1. aqueous [TeO2(HO2)2(OH)2]²⁻, octahedral, singlet, ligand bound by 2 O, protonated at O ×2; ligand, in any protonation state: peroxide: B3LYP-D4/C-PCM with no outer waters r(O–H) for the most positive H 0.973 angstrom, E$_{ZPE}$ 169.9 kJ/mol, coordination number of the Te center 6
2. IrF$_{6}$(ads) → IrF$_{5}$(ads) + F(ads) on Ir(211) at a B precoverage of 3.7 nm⁻², cell cross-section 1.09 nm^2: rev-vdW-DF2 (remark: this method missed its lab check on clean surfaces' barriers; further bonds break past the saddle) forward activation barrier from the adsorbed reactant 0.11 eV, transition-state energy referenced to the vapour-phase reactant -4.12 eV
3. β-Si$_{3}$N$_{4}$, Ge$_\text{Si}$-P$_\text{Si}$ associate, spin magnetic moments of 1 and 0 μB in charge states 0 and -1, respectively, metastable in charge state 0: r2SCAN (remark: one charge is never the lowest (negative U); it has rearranged away from the named sites; this method missed its lab check) ε(0/−) − E$_{v}$ 2.28 eV, E$_{c}$ − ε(0/−) 2.71 eV
4. a single Sb adatom on Zn(0001): transition-state theory on RPBE with r²SCAN+rVV10's prefactor (remark: the same calculation in r2SCAN+rVV10 missed its lab check on barriers; only a scale, as the barrier is under 3 kT) hopping rate per path in the easiest direction at 400 °C 1.2e+11 s⁻¹
5. rock salt MgO, B$_\text{Mg}$-Ti$_\text{Mg}$ associate, lowest-energy configuration for each charge state: DD-r²SCAN (remark: not checked against measurements) Ω$_{rel}$ for q = +1 with E$_{F}$ at the valence-band maximum 6.7 Å^3, charge-state +1 relaxation volume, Fermi level pinned to the conduction band edge 17.1 Å^3
6. the reaction SiH(CH3)3* → Si(CH3)3* + H* on Mo(110) precovered with 10.7 O per nm², 1.12 nm² cell: rev-vdW-DF2 (remark: the layer has a lower arrangement that the search missed; the barrier may be too high, as the path starts above the reactants' lowest state; the saddle has no imaginary mode on a rigid slab) Si-H separation at the saddle point for the dissociating bond 2.34 angstrom, total net Bader charge of the adsorbed species in the TS geometry -0.12 e, ZPE correction to the forward barrier -0.03 eV
7. non-crystalline Ga-Zn oxide of metal composition Ga:Zn = 1:2, O atom (bonded to 2 Ga and 1 Zn; 3.59 Å from the defect) at an O vacancy (charge 0; the missing O was bonded to 2 Ga and 2 Zn; nearest metals Ga at 1.5 Å, Zn at 1.5 Å, Ga at 1.9 Å, Zn at 2.9 Å and Ga at 3.5 Å): r2SCAN (remark: such values missed their lab check; a learned potential made the glass) C_Q(¹⁷O) -3.75 MHz, quadrupolar asymmetry parameter η$_{Q}$ 0.78
8. Sc,H-codoped monoclinic ZrO$_{2}$ (P21/c) with Sc on 3.12% of cation sites and H on 1.56% of anion sites, zero pressure, one Zr$_{31}$ScO$_{63}$H SQS: r²SCAN+rVV10 (remark: not checked against measurements) average high-frequency dielectric constant ε$_{∞}$ 4.88
9. C [Fd-3m], Be on C's site next to a vacancy of C, charge -1, spin 1/2, about Cs symmetry, nucleus: C with 3 C at 1.51 to 1.53 Å, 2.69 Å from the atom with the most spin, mean of 2 alike: r²SCAN on HSE06 geometries ∫(ρ↑ − ρ↓) dV over the atom's Voronoi cell 0.148 electrons
10. SiH$_{2}$(GeH$_{3}$)-H + H$_{2}$O$_{2}$ + F⁻ in water, oxidation at the Si-H bond (cluster model of SiGe), stepwise oxidation mechanism, with 3 additional explicit waters, etchant as a preformed complex at 1 M: LC-ωPBE-D3(BJ)/SMD//B3LYP-D4 (remark: this method missed its lab check) maximum Gibbs energy rise from the reactants or any minimum to a later transition state at 25 °C 152.5 kJ/mol, base-10 logarithm of the per-bond Eyring rate in s⁻¹ at 25 °C and a pre-associated etchant concentration of 1 mol L⁻¹ -13.9
11. Ge(100)-(2×1):H with one H per dimer atom, etch step (*Ge)2(*GeH)Ge• + C2F6(g) → (*Ge)2(*GeH)GeF + CF3(CF2)(g) (the dangling bond taking F from C2F6), supercell cross-section 1.28 nm²: HSE06-D3(BJ)//r²SCAN+rVV10 (remark: its k-points omit Γ, so the gap may be too wide) lowest unoccupied energy level of the slab relative to vacuum after the reaction step and removal of any gaseous product -3.67 eV
12. single Br atom on free-standing 1H-MoS$_{2}$ (monolayer), O_S substitutional defect on the upper face: rev-vdW-DF2 on r²SCAN+rVV10 geometries (remark: r2SCAN+rVV10 missed the one such barrier measured; bonds of the sheet break open; new bonds form within the sheet; partly strain, at r2SCAN+rVV10's lattice constant) energy of the penetration transition state with respect to the isolated atom 7.31 eV, energy at the penetration saddle point, ½ Br$_{2}$ reference 8.54 eV, relative energy of the penetration transition state, pristine-sheet adatom reference 8.14 eV
13. tetragonal (P42/nmc) HfO2 with Na on 6.25% of the cation sites and compensating vacancies on 4.69% of the O sites, stress-free, one quasi-random Hf30Na2O61 cell: PBEsol (remark: the same calculation in r2SCAN+rVV10 missed its lab check; the tetragonal cell is distorted, and is tetragonal only on average) E − E_Pca2_1 -42.2 meV per formula unit
14. cubic SrTiO3 [Pm-3m], Ca on Sr's site: HSE06 (remark: the carriers may be the host's own; a charge may not be stable) most positive stable charge state 2 e
15. amorphous phase of In-Ga-Zn-O with 2:3:1 cation stoichiometry, O atom (bonded to 1 In and 2 Ga; 3.16 Å from the defect) at an O vacancy holding one H (charge +1; as H on metal; the missing O was bonded to 1 In, 2 Ga and 1 Zn; nearest metals Ga at 2.0 Å, Zn at 2.1 Å, In at 2.3 Å, Ga at 2.4 Å and Ga at 3.4 Å): r2SCAN (remark: such values missed their lab check; a learned potential made the glass; includes a lasting rearrangement of the glass) C_Q(¹⁷O) 5.37 MHz, quadrupolar asymmetry parameter η$_{Q}$ 0.63
16. IrSi [Pnma], Mg on Si's site: optB86b-vdW on r²SCAN geometries (remark: not checked against measurements) Mg impurity formation energy, referenced to bulk Mg and bulk Si 1.44 eV